Q: What does r2SCAN with spin–orbit coupling give for triclinic C₁₈H₁₅ClN₂O₂S [P1̄]?
A: The valence-band spin splitting is 0.00 meV, the linear spin-splitting coefficient for holes is 0.00 eV Å, the conduction-band spin splitting is 0.00 meV and the spin-splitting coefficient α for conduction electrons is 0.00 eV Å.